{"formula": "GaAl2P3", "sg": "Cc", "xc": "the Bethe-Salpeter equation for an X-ray absorption spectrum (on r2SCAN's bands)", "remark": "at one of P's 3 sites", "P K-edge XANES first-peak cross section (BSE) [Mb]": 0.25}
{"formula": "K2BaCdP2", "sg": "Pmc21", "xc": "the Bethe-Salpeter equation for an X-ray absorption spectrum (on r2SCAN's bands)", "remark": "at one of P's 2 sites", "P K-edge XANES first-peak cross section (BSE) [Mb]": 0.25}
{"formula": "Ca3AsP2", "sg": "P-62m", "xc": "the Bethe-Salpeter equation for an X-ray absorption spectrum (on r2SCAN's bands)", "P K-edge XANES first-peak cross section (BSE) [Mb]": 0.23}
{"formula": "PrPS", "sg": "Pnma", "xc": "the Bethe-Salpeter equation for an X-ray absorption spectrum (on r2SCAN's bands)", "P K-edge XANES first-peak cross section (BSE) [Mb]": 0.32}